HSE predicts that Ag2 Al2 S1 Te3 (space group P1) (P1 site ordering, fraction of unlike pairs = 42%) has an energy per atom referenced to the C2 atomic arrangement of 7.613 meV/atom.
PET-MAD-S 1.6 (machine-learned potential) gives Cu2 Ga2 Se1 Te3 (space group Fmm2) an energy per atom referenced to the C2 atomic arrangement of 4.899 meV/atom.
SevenNet-l3i5 (machine-learned potential) predicts that C2 Sc3 Y3 (space group C2/m) (C2/m site ordering, fraction of unlike pairs = 50%) has an energy per atom referenced to the C2 atomic arrangement of 10.71 meV/atom.
r2SCAN+rVV10 gives As1 Be2 P3 Si2 (space group Fmm2) (P1 site ordering, fraction of unlike pairs = 67%) (remark: doubtful: it includes the strain energy of another functional's geometry) an energy per atom referenced to the C2 atomic arrangement of 7.898 meV/atom.
optB88-vdW predicts that Al1 Cl6 Co1 (space group C2/m) has an energy per atom referenced to the C2 atomic arrangement of -0.797 meV/atom.
PET-OMAD-S+D3(BJ) (machine-learned potential) predicts that Ga1 In1 Li2 Se2 Te2 (space group Fmm2) has an energy per atom referenced to the C2 atomic arrangement of 9.932 meV/atom.
vdW-DF-cx predicts that Cu2ZnSnS2Se2 (space group P1) (P1 order with 67% unlike pairs) (remark: doubtful: it includes the strain energy of another functional's geometry) has an energy per atom referenced to the C2 atomic arrangement of -2.510 meV/atom.
HSE gives Y3LuS4Te2 (space group P1) (Cm order) (remark: doubtful: it includes the strain energy of another functional's geometry) an energy per atom referenced to the C2 atomic arrangement of 0.114 meV/atom.
B3LYP gives Mo1 S6 Sr1 W1 (space group C2/m) (remark: doubtful: it includes the strain energy of another functional's geometry) an energy per atom referenced to the C2 atomic arrangement of 2.000 meV/atom.
GGA-PBEsol gives Cd2 Mg1 Te3 (space group C222) (C222 site ordering, fraction of unlike pairs = 27%) an energy per atom referenced to the C2 atomic arrangement of 0.057 meV/atom.
r2SCAN+D3(BJ)-ATM predicts that Cd2 Mg2 Se3 Te1 (space group Cm) (remark: doubtful: it includes the strain energy of another functional's geometry) has an energy per atom referenced to the C2 atomic arrangement of 0.677 meV/atom.
GGA-PBEsol predicts that As1 Bi2 Cd2 Ge2 P1 (space group P1) (P1 site ordering, fraction of unlike pairs = 50%) has an energy per atom referenced to the C2 atomic arrangement of -9.452 meV/atom.